Simulation summary

[rev-vdW-DF2] atomic O on O-precovered Ru(10-15) (8.9 O/nm²), 1.35 nm² cell (remark: this method missed its lab check on clean surfaces; the layer rearranges into a higher form than its reference, and a lower one may exist; the search may have missed a lower arrangement of the layer): formation energy with H2O(g) and H2(g) as reference states = 0.51 eV
[HSE] C substituting for Si near the SiO2/4H-SiC interfaces on the (0001) and (000-1) faces, model 3, 3.2 Å into the 4H-SiC from interface 1, the Si face, (0001), of 4H-SiC against SiO2, at a site bonded to 4 C, Fermi level at the VBM of 4H-SiC, against graphite and Si (remark: one site in one model; not checked against measurements): E_f (q = +1) = 4.16 eV, E_f (q = 0) = 4.16 eV, E_f (q = -1) = 7.11 eV
[rev-vdW-DF2] CCHCHCHC/Ir(100) adsorption system (remark: this method missed its lab check): formation energy with CH4(g) and H2(g) as reference states = 4.29 eV
[r2SCAN+rVV10//rev-vdW-DF2] Ni(CH2CHCH2)Cp adsorbed on Ni/Si-terminated NiSi(111) precovered with 2.6 N(CH3)2 per nm², 1.16 nm² cell (remark: the same calculation in rev-vdW-DF2 missed its lab check on clean surfaces): ΔE_form vs. gas-phase CpNi(CH2CHCH2) = -1.44 eV
[DD-PBE0] N_O in low-density a-InGaZnO4 (4.75 g/cm³), at an O site originally bonded to Ga at 1.84 Å, In at 2.04 Å, In at 2.11 Å, Fermi level at the conduction band minimum, against ½N2 and ½O2 (remark: a learned potential made the glass; not checked against measurements, and a related check on crystals missed; one site in one model): E_f (q = +1) = 5.77 eV
[r2SCAN+rVV10//rev-vdW-DF2] atomic H adsorbed on Al/Ir-terminated IrAl(110) precovered with 2.9 N(CH3)2 per nm², 1.02 nm² cell (remark: the same calculation in rev-vdW-DF2 missed its lab check on clean surfaces): ΔEf (vs. H2(g)) = -0.88 eV, change in E_ads with respect to the pristine surface (positive = less strongly bound) = -0.14 eV
[r2SCAN+rVV10//rev-vdW-DF2] AlH(CH3)(ads) on NiAl(100) with Al termination (remark: the same calculation in rev-vdW-DF2 missed its lab check): ΔE_form with Al(s) and CH4(g) as reference states = -0.85 eV
[optB88-vdW//rev-vdW-DF2] atomic Al adsorbate/Rh(100) system (remark: the same calculation in rev-vdW-DF2 missed its lab check): E_f vs. bulk Al = -1.82 eV
[rev-vdW-DF2] SiH3 adsorbed on Ni-terminated δ-Ni2Si(100) (axes b < a < c) precovered with 5.7 Cl per nm², 1.05 nm² cell (remark: this method missed its lab check on clean surfaces): formation energy with SiH4(g) and H2(g) as reference states = -1.31 eV, change in E_ads with respect to the pristine surface (positive = less strongly bound) = 0.56 eV
[r2SCAN+rVV10] O vacancy in the interfacial region between an amorphous Al2O3 film and the SnO(001) substrate, 4.9 Å into the amorphous Al2O3 from interface 2, at a site bonded to 3 Al, Fermi level at the VBM of SnO, against O2 molecules (remark: one site in one model; a lower structure may be missing; not checked against measurements): E_f (q = +2) = 6.68 eV
[RPBE//rev-vdW-DF2] SiH3SiH2 adsorbed on a Co/Si-terminated CoSi(100) slab already carrying 0.6 iPr-dad per nm², 1.56 nm² cell, iPr-dad: 1,4-diisopropyl-1,4-diazabutadiene (remark: the same calculation in rev-vdW-DF2 missed its lab check on clean surfaces): formation energy with SiH4(g) and H2(g) as reference states = -1.47 eV
[RPBE//rev-vdW-DF2] Al(CH3)Cp adsorbed on Al/Cu-terminated θ-CuAl2(101) (remark: the same calculation in rev-vdW-DF2 missed its lab check): formation energy E_f with respect to solid aluminum and gaseous CH4 and H2 = 7.11 eV